the Ti-Cu compound TiCu in P-6m2 ((0001) plane strained biaxially by -0.8%) was studied in EAM (force field) (remark: doubtful: it relaxed to a cell whose proportions differ from the given one's by over 8%), where its lowest optical-branch frequency at the BZ center (negative for an imaginary mode) equals 113.5 1/cm.

Within CHGNet 0.3.0 (machine-learned potential), rock-salt PbTe in Fm-3m (-2.4% uniaxial strain along [001]) is found to have a lowest optical-branch frequency at the BZ center (negative for an imaginary mode) of 28.92 1/cm.

Within PET-MAD-S 1.6 (machine-learned potential), α-Ta2C ((0001) plane strained biaxially by -1.5%) is found to have a lowest optical-branch frequency at the BZ center (negative for an imaginary mode) of 114.3 1/cm.

BaSrZr2O6 (barium strontium zirconium oxide) in Pmm2 was studied in LDA, where its lowest optical-branch frequency at the BZ center (negative for an imaginary mode) equals -105.3 1/cm.